Simulation summary

orthorhombic Ti3Ag5 [Amm2] | PBEsol+SOC (remark: doubtful: it includes the strain energy of another functional's geometry) | mixing energy relative to Ti and Ag in the P63/mmc structure: 76.66 meV/atom